Computed values

DFT (PBEsol) predicts that S_Se (site 2 of 3) in PtSeTe (Cm) (1 of 9 replaced) has a substitution energy E_sub of 0.15 eV. LAK predicts that P_S in ordered Ge0.5Sn0.5S0.5Te0.5 (R3m) (1 of 7 replaced) (remark: doubtful: it includes the strain energy of another functional's geometry) has a substitution energy E_sub of 1.66 eV. DFT (PBEsol) predicts that Te_S (next to 3 Cd and 3 Zn) in MgCdZnS3 (P3m1) (1 of 12 replaced) has a substitution energy E_sub of 1.29 eV. PET-OMat-S (machine-learned potential) predicts that Ga_Si (site 2 of 2) in MoSiC2 (P3m1) (1 of 8 replaced) has a substitution energy E_sub of 1.52 eV.